At the r²SCAN level, the 180° domain wall on (10-10) in R3c LiNbO3 (the X wall, at -1% biaxial strain across the polar axis) shows a domain wall width 2ξ from a tanh fit of 2.0 angstrom.